Computed values

compound & symmetry & observed & theory & result \\
\hline
Sr$_7$Ge$_2$Te$_2$S$_7$ & No. 31 & - & DFT (r2SCAN) & density ρ 4.12 g/cm^3; formation energy with respect to competing phases 30 meV/atom; E$_{coh}$ 4.43 eV per atom \\
NaLaZr$_2$O$_6$ & No. 26 & - & DFT (r2SCAN) & density ρ 5.45 g/cm^3; formation energy with respect to competing phases -3 meV/atom; E$_{coh}$ 6.84 eV per atom \\
CaAlCH & R-3m & - & DFT (r2SCAN) & density ρ 2.61 g/cm^3; formation energy with respect to competing phases 34 meV/atom; E$_{coh}$ 4.35 eV per atom \\
cubic perovskite RbCaF$_3$ & - & density 3.429 g/cm³ (cubic perovskite, 298 K, X-ray density) & DFT (r2SCAN) & density ρ 3.44 g/cm^3; formation energy with respect to competing phases -8 meV/atom; E$_{coh}$ 4.81 eV per atom \\
CrB-type CaSi & - & density 2.39 g/cm³ (orthorhombic, 298 K) & DFT (PBE) & density ρ 2.38 g/cm^3; formation energy with respect to competing phases -62 meV/atom; E$_{coh}$ 3.78 eV per atom; DOS(E$_F$) 0.46 per eV per atom \\
Zr2BN & R-3m & - & r2SCAN+rVV10 & density ρ 6.66 g/cm^3; formation energy with respect to competing phases 44 meV/atom; E$_{coh}$ 7.15 eV per atom; DOS(E$_F$) 0.30 per eV per atom \\
Co2VSn & Fm-3m & - & DFT (r2SCAN) & density ρ 8.95 g/cm^3; formation energy with respect to competing phases -2 meV/atom; E$_{coh}$ 4.43 eV per atom; DOS(E$_F$) 0.91 per eV per atom \\
Li3AlGe & R3m & - & DFT (r2SCAN) & density ρ 2.58 g/cm^3; formation energy with respect to competing phases 101 meV/atom; E$_{coh}$ 2.69 eV per atom; DOS(E$_F$) 0.20 per eV per atom \\